{"formula": "RuZrHfN3", "sg": "P21/m", "xc": "PBE", "density [g cm⁻³]": 9.974, "avg. NN distance r_NN [Å]": 2.176, "a-axis length [Å]": 5.532, "cell length b [Å]": 3.235, "lattice parameter c [Å]": 7.748, "angle between the a and c axes of the conventional cell [deg]": 97.50}
{"formula": "cubic TiSrO3", "experiment": "smallest direct gap 3.75 eV (cubic perovskite)", "xc": "HSE03", "calculated smallest valence-to-conduction band gap at the same k-point [eV]": 3.300}
{"formula": "In4P2AsSb", "sg": "Pm", "xc": "PET-OMat-S+D3(BJ) (machine-learned potential)", "incompressibility [GPa]": 53}
{"formula": "TiNb2N3", "sg": "P2/m", "xc": "LDA", "remark": "doubtful: it includes the strain energy of another functional's geometry", "formation energy per atom [eV per atom]": -1.66}
{"formula": "Mn4Sb3As", "sg": "P-6m2", "xc": "vdW-DF-cx", "magnetic moment per atom [Bohr magnetons per atom]": 1.54}
{"formula": "SnAl2SrO6", "sg": "I-42m", "case": "at 4 GPa", "xc": "r²SCAN", "m_e* [mₑ]": 0.39}
{"formula": "La2TiFeO6", "sg": "Fm-3m", "xc": "PBE", "formation energy per atom [eV per atom]": -2.77}
{"formula": "AlGa2In2N5", "sg": "C2221", "xc": "HSE06@PBE", "calculated bandgap [eV]": 1.65}
{"formula": "CuIr", "sg": "R-3m", "case": "C2/m starting geometry", "xc": "PET-OMat-S (machine-learned potential)", "energy per atom referenced to the CuPt-type structure [meV per atom]": 0.000}
{"formula": "Zn3CdS4", "sg": "P3m1", "case": "sheared by +4.5% between the [0001] and [11-20] axes", "xc": "revPBE+D3(BJ)", "orientationally averaged effective hole mass (harmonic average) [mₑ]": 0.601}
{"formula": "InFeY2", "sg": "P63cm", "xc": "PBE", "largest atomic spin magnetic moment [Bohr magnetons]": 1.780}
{"formula": "ReMo2WS8", "sg": "Cm", "case": "-4.5% strain along [010], no Poisson relaxation", "xc": "PBE+D3(BJ)", "N(E) within ~0.4 eV of E_F [states/eV per atom]": 0.204, "strain energy per atom [meV per atom]": 25.83, "uniaxial stress (tension positive) [GPa]": -11.44}
{"formula": "Pt4GeV", "sg": "P-6m2", "case": "-1.2% biaxial strain in the (0001) plane", "xc": "PBEsol", "N(E) within ~0.2 eV of E_F [states/eV per atom]": 0.915, "spin polarization near the Fermi level [%]": 35.62, "largest atomic spin magnetic moment [Bohr magnetons]": 0.961, "strain energy per atom [meV per atom]": 5.987, "average in-plane stress (σ_xx + σ_yy)/2 (tensile > 0) [GPa]": -5.239}
{"formula": "RuNbO4", "sg": "P21/c", "case": "at 4 GPa", "xc": "vdW-DF-cx", "remark": "doubtful", "N(E) within ~0.4 eV of E_F [states/eV per atom]": 0.606, "spin polarization near the Fermi level [%]": -2.98}
{"formula": "AuCuV2Se4", "sg": "P-6m2", "case": "on the lattice of AuCuV2S4", "xc": "PBE", "avg. NN distance r_NN [Å]": 2.275, "avg. NN distance at the Se site (4 neighbors) [Å]": 2.342}
{"formula": "PtCrS4", "sg": "P2/m", "case": "-1.5% axial strain in the [001] direction", "xc": "rev-vdW-DF2", "magnetic moment per atom [Bohr magnetons per atom]": 0.40}
{"formula": "Ca3SbN", "sg": "Pm-3m", "case": "-2% axial strain in the [110] direction", "xc": "GW (G0W0 from PBE)", "calculated bandgap [eV]": 0.71}
{"formula": "CuBiO2", "sg": "R-3m", "xc": "PBE", "average volume per atom [Å³/atom]": 13.6}
{"formula": "TiSiO4", "sg": "P2", "case": "ε_biax = +1% in the (010) plane", "xc": "PBE", "remark": "doubtful", "orientationally averaged effective hole mass (harmonic average) [mₑ]": 2.132}
{"formula": "TiZrSn2O6", "sg": "P4mm", "xc": "PBE", "lowest ω_opt(Γ) (< 0 if imaginary) [cm⁻¹]": -52.24, "average high-frequency dielectric constant": 6.242, "long-wavelength index of refraction (isotropic average)": 2.498, "extraordinary minus ordinary refractive index": -0.041}
{"formula": "Sn2Si2Ge3C", "sg": "Cm", "case": "ε_biax = +3% in the (100) plane", "xc": "r²SCAN", "N(E) within ~0.2 eV of E_F [states/eV per atom]": 0.169}
{"formula": "MoSc2N2O2", "sg": "P-6m2", "case": "at 2.5 GPa", "xc": "PBE", "N(E) within ~0.2 eV of E_F [states/eV per atom]": 0.271, "largest atomic spin magnetic moment [Bohr magnetons]": 0.589}
{"formula": "MgSiPAs", "sg": "R3m", "xc": "AM05", "N(E) within ~0.2 eV of E_F [states/eV per atom]": 0.374, "⟨v_F⟩ [10⁵ m/s]": 3.404}
{"formula": "SnSi2C3", "sg": "Imm2", "xc": "PBEsol", "isotropic shear modulus μ (Hill approximation) [GPa]": 143.4, "Young's modulus (Voigt–Reuss–Hill average) [GPa]": 343.6, "Poisson's ratio from the Hill-averaged bulk and shear moduli": 0.198, "theoretical Vickers hardness (H_v, empirical model) [GPa]": 21.65, "speed of sound (longitudinal, polycrystalline) [km s⁻¹]": 8.827}
{"formula": "AlIn2P2As", "sg": "Cm", "case": "-1% axial strain in the [010] direction", "xc": "PBEsol", "calculated smallest valence-to-conduction band gap at the same k-point [eV]": 0.836}
{"formula": "BaSi", "sg": "Cmcm", "xc": "PBEsol", "remark": "doubtful", "⟨v_F⟩ [10⁵ m/s]": 3.285}
{"formula": "Sn5S3Se7", "sg": "Cm", "case": "ε_biax = +1.6% in the (010) plane", "xc": "B3LYP", "remark": "doubtful: the k-points may have missed a band edge, or a crossing of bands", "calculated bandgap [eV]": 1.69}
{"formula": "CdCsI3", "sg": "Pm-3m", "xc": "PBEsol", "remark": "without LO-TO splitting", "highest Γ-point phonon frequency [cm⁻¹]": 114}
{"formula": "CuAgCl2", "sg": "P3m1", "case": "at 6 GPa", "xc": "PBEsol+D3(BJ)", "remark": "doubtful: it relaxed to a cell whose proportions differ from the given one's by over 8%", "lowest ω_opt(Γ) (< 0 if imaginary) [cm⁻¹]": -43.97}
{"formula": "ZrSnSe4", "sg": "I-4", "case": "+4.5% biaxial strain in the (110) plane, other dimensions held", "xc": "PBEsol", "avg. NN distance r_NN [Å]": 2.545, "shortest Sn nearest-neighbour distance [Å]": 2.558, "longest Sn–neighbour distance in the first coordination sphere [Å]": 2.562}
{"formula": "PdSc2EuSi3", "sg": "Pnma", "xc": "PBE+U", "formation energy per atom [eV per atom]": -0.72}
{"formula": "Sn3GeSi2N8", "sg": "Pm", "xc": "PBEsol", "m_e* [mₑ]": 0.23}